Calculated properties

Mo₂GaC MAX phase (space group P6₃/mmc, No. 194) by PBEsol => density of states N(E) averaged over approximately EF ± 0.2 eV 0.552 states/eV per atom